First-principles data

We ran transition-state theory on HSE06-D3(BJ)//r2SCAN+rVV10 on the reaction [C2H5O]* + MoF6 → F* + [C2H5O]MoF5 at a full inhibitor layer of ethanol (bound by EtOH + OH* → C2H5O* + H2O; 5.4 per nm²), less one molecule per cell, on amorphous Al2O3 with 7.2 OH per nm² (1.11 nm² cell, gas at 10 Pa) (remark: not checked against measurements; from a constrained structure, not a true saddle; one patch of a glass that a learned potential made; the slab has a lower form; with estimated vibrations) and found that its log10 of the net turnover frequency in s⁻¹ at 250 °C, neglecting competing reactions is 0.6, its log10 of the net turnover frequency in s⁻¹ at 400 °C, neglecting competing reactions is 0.1 and its log10 of the net turnover frequency in s⁻¹ at 550 °C, neglecting competing reactions is -0.1.

When the reaction N-H* + Hf(NMe2)4 → N-Hf(NMe2)3* + HNMe2 (Hf(NMe2)4 = tetrakis(dimethylamido)hafnium) at a full inhibitor layer of pinacolborane (bound by HBpin + H* → BC6H12O2* + H2; 1.7 per nm²), less one molecule per cell, on amorphous Si3N4 with 4.3 NH2 and 4.3 NH per nm² (1.16 nm² cell) is calculated with optB88-vdW//r2SCAN+rVV10 (remark: not checked against measurements; its edge-sharing tetrahedra may be unusually reactive; one patch of a glass that a learned potential made; the slab has a lower form), the ETS − E(separated reactants) is -1.23 eV, the ETS(inhibited) − ETS(uninhibited), each at its best site is -0.29 eV, the ΔE, separated reactants → adsorbed products is -1.40 eV and the reaction energy from the separated reactants to the separated products is -0.78 eV.

When the reaction O-H* + MoO2(acac)2 → O-MoO2(acac)* + Hacac (MoO2(acac)2 = bis(acetylacetonato)dioxomolybdenum) on hydroxylated m-ZrO₂(1̄11) with 4.5 bridging OH/nm² (1.33 nm² cell, gas at 10 Pa) is calculated with transition-state theory on optB88-vdW//r2SCAN+rVV10 (remark: r2SCAN+rVV10 missed its lab check on sticking probabilities; includes a rearrangement of the surface; with estimated vibrations), the Arrhenius Ea of the reaction from the adsorbed state at 250 °C is 0.82 eV and the log10 k_fwd (k_fwd in s⁻¹, adsorbed reactant) at 250 °C is 6.4.

When the reaction O-H* + MoO2Cl2 → O-MoO2Cl* + HCl at a full inhibitor layer of phenol (bound by phenol + OH* → C6H5O* + H2O; 4.1 per nm²), less one molecule per cell, on a-SiO₂ with an OH site density of 4.1 sites/nm² (1.45 nm² cell, gas at 10 Pa) is calculated with transition-state theory on optB88-vdW//r2SCAN+rVV10 (remark: not checked against measurements; one patch of a glass that a learned potential made; the slab has a lower form; with estimated vibrations), the Arrhenius Ea of the reaction from the adsorbed state at 400 °C is 1.41 eV, the log10 k_fwd (k_fwd in s⁻¹, adsorbed reactant) at 400 °C is 1.1, the log10 of the rate constant of the reverse reaction in s⁻¹ at 400 °C is 11.6 and the log10 of the reaction probability at 400 °C is -11.5.

When the reaction RuO4 → RuO3* + O* at a full inhibitor layer of diethyl sulfide (bound by Et2S → C2H5S* + C2H5*; 2.2 per nm²) on clean TiN(100) (1.78 nm² cell, gas at 10 Pa) is calculated with transition-state theory on optB88-vdW//r2SCAN+rVV10 (remark: not checked against measurements; an unconfirmed saddle; its electronic state is in doubt; other bonds change too; with estimated vibrations), the Arrhenius Ea of the reaction from the adsorbed state at 250 °C is 0.12 eV and the log10 k_fwd (k_fwd in s⁻¹, adsorbed reactant) at 250 °C is 12.0.

We ran r2SCAN+rVV10 on the reaction Ru(EtCp)2 → C14H17Ru* + H* (by C-H scission; Ru(EtCp)2 = bis(ethylcyclopentadienyl)ruthenium) at a full inhibitor layer of (dimethylamino)dimethyl(3,3,3-trifluoropropyl)silane (bound by SiMe2(C2H4CF3)(NMe2) → SiC7H15NF3* + ½ H2; 1.9 per nm²) on bare Ru(0001) (1.57 nm² cell) (remark: an unconfirmed saddle; may include the layer's own decomposition; other bonds change too; the inhibitors move aside, over an unknown barrier) and found that its transition-state C–H distance (reacting atoms) is 1.53 angstrom.

We ran r2SCAN+rVV10 on the reaction [C2H6N]* + MoO2Cl2 → Cl* + [C2H6N]MoO2Cl at a full inhibitor layer of (dimethylamino)trimethylsilane (bound by SiMe3(NMe2) + F* → C2H6N* + SiC3H9F; 2.5 per nm²), less one molecule per cell, on a-HfO₂ (F coverage: 6.7 nm⁻²) (1.19 nm² cell) (remark: not checked against measurements; one patch of a glass that a learned potential made; other bonds change too; the slab has a lower form) and found that its ΔE, separated reactants → adsorbed products is -2.28 eV and its reaction energy from the separated reactants to the separated products is -0.84 eV.

When the reaction Cl* + Si3H8 → H* + SiH(SiH3)2Cl on Si(100)-(2×1) with Cl-Si-Si-Cl surface dimers (one Cl per dimer atom) (1.18 nm² cell, gas at 10 Pa) is calculated with transition-state theory on HSE06-D3(BJ)//r2SCAN+rVV10 (remark: r2SCAN+rVV10 missed its lab check on sticking probabilities; with estimated vibrations), the Arrhenius Ea of the reaction from the adsorbed state at 250 °C is 1.57 eV, the log10 k_fwd (k_fwd in s⁻¹, adsorbed reactant) at 250 °C is -3.8, the log10 of the rate constant of the reverse reaction in s⁻¹ at 250 °C is -2.8 and the log10 of the reaction probability at 250 °C is -17.0.

When the reaction Si2H6 → SiH3* + SiH3* on bare Ge(100), with buckled dimers (p(2×2)) (1.28 nm² cell, gas at 10 Pa) is calculated with transition-state theory on rev-vdW-DF2//r2SCAN+rVV10 (remark: this method missed its lab check on sticking probabilities; a higher saddle may lie on the way; a lower path may exist; an unconfirmed saddle; with estimated vibrations), the log10 k_fwd (k_fwd in s⁻¹, adsorbed reactant) at 250 °C is 3.8.

We ran transition-state theory on r2SCAN+rVV10 on HfCl4 adsorbed on a full inhibitor layer of pyridine (bound by pyridine → C5H4N* + ½ H2; 4.7 per nm²), less one molecule per cell, on bare Cu(111) (1.48 nm² cell, gas at 10 Pa) (remark: not checked against measurements; it binds more strongly between the inhibitors; rates may be too high at low temperature; with estimated vibrations) and found that its log10 of the fractional coverage of physisorbed or chemisorbed intact molecules in equilibrium with the gas at 250 °C, not counting reactions is -6.3.

We ran r2SCAN+rVV10 on the reaction Mo(NtBu)2(NMe2)2 → C12H29MoN4* + H* (by C-H scission; Mo(NtBu)2(NMe2)2 = bis(tert-butylimido)bis(dimethylamido)molybdenum) on disordered RuO₂ adlayer on Ru(0001) with surface OH coverage of 3.8 per nm² (model of native RuOx on Ru) (1.57 nm² cell) (remark: one patch of a glass that a learned potential made) and found that its Bader net atomic charge of the reacting Ru at the saddle point is 1.21 e, its Bader net atomic charge of the reacting C at the saddle point is 0.64 e and its Bader net atomic charge of the reacting H at the saddle point is -0.08 e.

When the reaction [C4H9O3P]H* + MoO2Cl2 → [C4H9O3P]MoOCl2(OH)* at a full inhibitor layer of butylphosphonic acid (bound by BuPO3H2 → PC4H10O3* + ½ H2; 5.4 per nm²) on bare cobalt(0001) (1.47 nm² cell) is calculated with r2SCAN+rVV10 (remark: an unconfirmed saddle), the d_short(H-O) of the reacting pairs at the TS is 0.99 angstrom, the larger reactive H-O separation at the transition state is 1.73 angstrom and the transition-state Mo–O distance (reacting atoms) is 2.79 angstrom.

When dichlorobis(cyclopentadienyl)hafnium adsorbed on distorted bare cubic TaN(100) surface (1.54 nm² cell) is calculated with transition-state theory on rev-vdW-DF2//r2SCAN+rVV10 (remark: not checked against measurements; a structure isn't fully relaxed; its electronic state is in doubt; the ideal slab's distortion is peculiar to this cell), the molecular desorption activation energy from the local Arrhenius slope at 250 °C is 2.12 eV, the decadic logarithm of the molecular desorption rate constant in s⁻¹ at 150 °C is -6.6, the decadic logarithm of the molecular desorption rate constant in s⁻¹ at 250 °C is -1.8, the decadic logarithm of the molecular desorption rate constant in s⁻¹ at 350 °C is 1.5 and the decadic logarithm of the molecular desorption rate constant in s⁻¹ at 450 °C is 3.8.

We ran optB88-vdW//r2SCAN+rVV10 on the reaction MoOCl4 → MoCl4* + O* on bare TiC(100) (1.21 nm² cell) (remark: r2SCAN+rVV10 missed its lab check on barriers) and found that its Ea from the adsorbed state is 1.70 eV and its ETS − E(separated reactants) is -1.97 eV.

We ran r2SCAN+rVV10 on the reaction Ru(cymene)(chd) → C16H21Ru* + H* (by C-H scission; Ru(cymene)(chd) = (1,3-cyclohexadiene)(p-cymene)ruthenium) on bare molybdenum(110) (1.12 nm² cell) (remark: not checked against measurements) and found that its ΔE, separated reactants → adsorbed products is -3.92 eV.

We ran r2SCAN+rVV10 on the reaction MoO2Cl2 → MoOCl2* + O* at a full inhibitor layer of butanethiol (bound by BuSH → C4H9S* + ½ H2; 6.1 per nm²) on bare tungsten(110) (1.48 nm² cell) (remark: not checked against measurements; the inhibitors move aside, over an unknown barrier) and found that its ΔE, separated reactants → adsorbed products is -3.27 eV.

We ran transition-state theory on rev-vdW-DF2//r2SCAN+rVV10 on the reaction [C4H9S]* + Hf(NMe2)4 → NMe2* + [C4H9S]Hf(NMe2)3 (Hf(NMe2)4 = tetrakis(dimethylamido)hafnium) at a full inhibitor layer of butanethiol (bound by BuSH → C4H9S* + ½ H2; 6.5 per nm²) on clean NiAl(110) (0.92 nm² cell, gas at 10 Pa) (remark: not checked against measurements; a surface atom is drawn up, over an unknown barrier; the separated products may be too high; with estimated vibrations) and found that its kB T² d ln k_des/dT for the gaseous product at 250 °C is 1.08 eV and its log10 of the rate coefficient for desorption of the gaseous product in s⁻¹ at 250 °C is 12.6.

We ran HSE06-D3(BJ)//r2SCAN+rVV10 on the reaction Ge-H* + GeCl4 → Ge-Cl* + GeHCl3 on Si0.5Ge0.5(100)-(2×1), with one H on each dimer atom (1.22 nm² cell) (remark: not checked against measurements; one random arrangement of the alloy) and found that its ΔE, separated reactants → adsorbed products is -0.72 eV, its reaction energy from the separated reactants to the separated products is -0.30 eV and its energy of desorption of the volatile product is 0.42 eV.

When the reaction [C4H9O3P]H* + MoCl5 → [C4H9O3P]MoCl4* + HCl at a full inhibitor layer of butylphosphonic acid (bound by BuPO3H2 → PC4H10O3* + H*; 2.8 per nm²) on (0001) surface of wurtzite CoO bearing 5.7 bridging OH groups per square nanometre, representing cobalt native oxide (1.40 nm² cell) is calculated with r2SCAN+rVV10 (remark: not checked against measurements; an unconfirmed saddle; its electronic state is in doubt), the ETS − E(separated reactants) is -1.22 eV and the Ea from the adsorbed state is 0.72 eV.

We ran optB88-vdW//r2SCAN+rVV10 on the reaction [C5H14NSi]* + Ru(tmm)(CO)3 → [C5H14NSi]Ru(tmm)(CO)2* + CO (Ru(tmm)(CO)3 = tricarbonyl(trimethylenemethane)ruthenium) at a full inhibitor layer of (dimethylamino)trimethylsilane (bound by SiMe3(NMe2) → SiC5H14N* + H*; 2.7 per nm²) on bare CoSi2(111), ending in a Si-Co-Si trilayer (1.10 nm² cell) (remark: not checked against measurements; from a constrained structure, not a true saddle) and found that its ETS − E(separated reactants) is 2.79 eV and its Ea from the adsorbed state is 3.45 eV.

When the reaction Ru(PhEt)(Et-chd) → Ru(PhEt)* + Et-chd (Ru(PhEt)(Et-chd) = (1-ethyl-1,4-cyclohexadiene)(ethylbenzene)ruthenium) on amorphous InGaZnO4 with 6.9 OH per nm² (1.16 nm² cell) is calculated with r2SCAN+rVV10 (remark: this method missed its lab check on barriers; a lower path may exist; one patch of a glass that a learned potential made; the saddle may be that of another motion; the slab has a lower form), the ETS − E(separated reactants) is 0.36 eV.

We ran transition-state theory on rev-vdW-DF2//r2SCAN+rVV10 on the reaction C6H17N2Si* → CH2* + C5H15N2Si* at a full inhibitor layer of bis(dimethylamino)dimethylsilane (bound by SiMe2(NMe2)2 → SiC6H17N2* + ½ H2; 1.2 per nm²) on bare platinum(111) (1.67 nm² cell) (remark: r2SCAN+rVV10 missed its lab check on layers' densities and losses; faster ways of decomposing weren't searched; the product can fall back, so it assumes a further step that takes 1 s; the products may lie far above their lowest places; with estimated vibrations) and found that its log10 of the net turnover frequency in s⁻¹ at 150 °C, neglecting competing reactions is -0.4, its log10 of the net turnover frequency in s⁻¹ at 250 °C, neglecting competing reactions is 0.5, its log10 of the net turnover frequency in s⁻¹ at 350 °C, neglecting competing reactions is 0.4 and its log10 of the net turnover frequency in s⁻¹ at 450 °C, neglecting competing reactions is 0.4.